Simulation summary

LDA gives Fe3Ni (space group Immm, #71) (on the lattice of Fe3Pt) a density of states within about 0.2 eV of the Fermi level of 1.069 states/eV per atom, a mean Fermi velocity of 2.472 10⁵ m/s, a spin polarisation near the Fermi level of -67.38 % and a largest spin moment on one atom of 2.683 μB.
PBEsol gives ScV2 (space group P6/mmm, #191) (+1% biaxial strain in the (0001) plane) a density of states within about 0.2 eV of the Fermi level of 1.066 states/eV per atom, a mean Fermi velocity of 2.637 10⁵ m/s, an energy relative to the unstrained cell of 2.260 meV/atom and a mean in-plane stress, positive in tension of 2.422 GPa.
mBEEF predicts that MoReTe4 (space group P-6m2, #187) (remark: doubtful: the average over energy may be far from the value at the Fermi level itself, and can even change the other way) has a density of states within about 0.2 eV of the Fermi level of 0.430 states/eV per atom.
vdW-DF3-opt2 predicts that ordered Zr0.5Ti0.5Se2 (space group P2/m, #10) (-1% uniaxial strain along [010]) has a density of states within about 0.2 eV of the Fermi level of 0.226 states/eV per atom, an energy relative to the unstrained cell of 0.781 meV/atom and a uniaxial stress, positive in tension of -1.027 GPa.